Calculated properties

[rev-vdW-DF2//r2SCAN+rVV10] bare Ru(0001) slab, reaction [C4H9S]* + HfCp(NMe2)3 → NMe2* + [C4H9S]Hf(C5H5)(NMe2)2 (HfCp(NMe2)3 = (cyclopentadienyl)tris(dimethylamido)hafnium) at a full inhibitor layer of butanethiol (bound by BuSH → C4H9S* + ½ H2; 5.7 per nm²), less one molecule per cell,, 1.57 nm² surface unit cell (remark: not checked against measurements; from a constrained structure, not a true saddle): ΔE‡ relative to the separated reactants = 4.75 eV, activation barrier relative to the adsorbed state = 5.35 eV
[optB88-vdW//r2SCAN+rVV10] amorphous SiO2 surface with an OH density of 4.1 nm⁻², reaction O-H* + Mo(NMe2)4 → O-Mo(NMe2)3* + HNMe2 (Mo(NMe2)4 = tetrakis(dimethylamido)molybdenum) at a full inhibitor layer of acetic acid (bound by AcOH + OH* → C2H3O2* + H2O; 3.4 per nm²), 1.45 nm² surface unit cell (remark: not checked against measurements; from a constrained structure, not a true saddle; one patch of a glass that a learned potential made; the slab has a lower form): ΔE‡ relative to the separated reactants = 0.03 eV, activation barrier relative to the adsorbed state = 1.03 eV